Simulation summary

With DFT-LDA, we obtain for Ga2Te3 (R-3m) an electronic density of states near the Fermi level (within about 0.2 eV) of 0.357 states/eV per atom.
With GGA-PBE, we obtain for ordered Sn3P0.5As1.5 (R-3m) (fixed Cd6PAs3 cell) (remark: doubtful) an electronic density of states near the Fermi level (within about 0.2 eV) of 0.330 states/eV per atom.
Calculations on MnFe3N (P4/mmm) (+2.25% shear strain between [001] and [110]) with GGA-PBEsol yield an electronic density of states near the Fermi level (within about 0.2 eV) of 1.126 states/eV per atom, a spin polarisation of the electronic states near the Fermi level of -33.24 %, a largest atomic spin magnetic moment of 2.947 μB, a ΔE vs. the undeformed cell of 0.904 meV atom⁻¹ and a shear stress of 1.243 GPa.
Calculations on FeSe (F-43m) with DFT-LDA (remark: not the ground state) yield an electronic density of states near the Fermi level (within about 0.2 eV) of 1.069 states/eV per atom, a ⟨v_F⟩ of 3.574 10⁵ m/s, a spin polarisation of the electronic states near the Fermi level of 2.60 % and a largest atomic spin magnetic moment of 0.363 μB.
With GGA-PBEsol, we obtain for γ-TiH (P42/mmc) an electronic density of states near the Fermi level (within about 0.2 eV) of 0.555 states/eV per atom.
Calculations on IrLi3N (Pm-3m) with DFT-LDA yield an electronic density of states near the Fermi level (within about 0.2 eV) of 0.982 states/eV per atom, a spin polarisation of the electronic states near the Fermi level of -39.50 % and a largest atomic spin magnetic moment of 0.618 μB.
Calculations on TaInSe2 (P-6m2) with GGA-PBEsol yield an electronic density of states near the Fermi level (within about 0.2 eV) of 0.369 states/eV per atom and a ⟨v_F⟩ of 4.904 10⁵ m/s.
With DFT-LDA, we obtain for CuSn3O4 (P4mm) ((001) plane strained biaxially by +0.5%) an electronic density of states near the Fermi level (within about 0.2 eV) of 0.224 states/eV per atom.
Calculations on NaZn2Ga2 (I4/mmm) with optB88-vdW yield an electronic density of states near the Fermi level (within about 0.2 eV) of 0.415 states/eV per atom.
Calculations on YRe2SiC (Cmcm) with GGA-PBE yield an electronic density of states near the Fermi level (within about 0.2 eV) of 0.447 states/eV per atom.
With GGA-PBEsol, we obtain for CoNiCuAl (P4mm) (fixed PtNiCuAl cell) an electronic density of states near the Fermi level (within about 0.2 eV) of 0.984 states/eV per atom, a ⟨v_F⟩ of 2.346 10⁵ m/s, a spin polarisation of the electronic states near the Fermi level of -57.56 % and a largest atomic spin magnetic moment of 1.613 μB.
Calculations on RbBi2 (Fd-3m) (-1% biaxial strain in the (001) plane) with GGA-PBEsol (remark: doubtful: the k-mesh, or the interpolation on it, may be too coarse) yield an electronic density of states near the Fermi level (within about 0.2 eV) of 0.651 states/eV per atom.
Calculations on ordered Ba0.5Ca0.5RuO3 (P4/mmm) with GGA-PBE yield an electronic density of states near the Fermi level (within about 0.2 eV) of 0.462 states/eV per atom, a spin polarisation of the electronic states near the Fermi level of -4.76 % and a largest atomic spin magnetic moment of 1.280 μB.
With PW91, we obtain for CoCuGe2 (Pmn21) (+1% biaxial strain in the (100) plane) an electronic density of states near the Fermi level (within about 0.2 eV) of 0.399 states/eV per atom.
With revPBE, we obtain for CdCu3O4 (Pm-3m) an electronic density of states near the Fermi level (within about 0.2 eV) of 0.755 states/eV per atom.
With optB88-vdW, we obtain for epsilon-Ti2N (P42/mnm) ((001) plane strained biaxially by -1.6%) an electronic density of states near the Fermi level (within about 0.2 eV) of 0.503 states/eV per atom.
Calculations on Ni6BSn2 (P-62m) with GGA-PBEsol yield an electronic density of states near the Fermi level (within about 0.2 eV) of 0.476 states/eV per atom.
Calculations on Sr2RuNbO6 (I4/m) (-2% uniaxial strain parallel to [110]) with GGA-PBE yield an electronic density of states near the Fermi level (within about 0.2 eV) of 0.311 states/eV per atom, a spin polarisation of the electronic states near the Fermi level of -83.49 % and a largest atomic spin magnetic moment of 0.796 μB.
With SCAN, we obtain for KAu5 (P6/mmm) an electronic density of states near the Fermi level (within about 0.2 eV) of 0.207 states/eV per atom.
With WC, we obtain for ordered WGe0.5Si1.5 (Cm) an electronic density of states near the Fermi level (within about 0.2 eV) of 0.111 states/eV per atom.
Calculations on Cu6GaBi (P-6m2) with AM05 yield an electronic density of states near the Fermi level (within about 0.2 eV) of 0.304 states/eV per atom.
Calculations on MoReTe4 (P-6m2) (at a pressure of 0.5 GPa) with optB86b-vdW yield an electronic density of states near the Fermi level (within about 0.2 eV) of 0.601 states/eV per atom, a spin polarisation of the electronic states near the Fermi level of 21.01 % and a largest atomic spin magnetic moment of 0.462 μB.
Calculations on TiTaW6 (Pmmm) with AM05 yield an electronic density of states near the Fermi level (within about 0.2 eV) of 0.511 states/eV per atom.
Calculations on B2 YRh (Pm-3m) (at a pressure of 4 GPa) with GGA-PBE yield an electronic density of states near the Fermi level (within about 0.2 eV) of 0.527 states/eV per atom and a ⟨v_F⟩ of 4.908 10⁵ m/s.